Computed values

| compound | symmetry | theory | result |
|---|---|---|---|
| CsYP2Se4S3 | C2 | r²SCAN+rVV10 | principal component of the electric field gradient at the phosphorus site 3.37 ×10²¹ V/m²; electric field gradient asymmetry η at the phosphorus nucleus 0.14 |
| ScPuSe2 | R-3m | r2SCAN | barycentre of the filled part of the Se 4p band referenced to the Fermi energy -4.80 eV |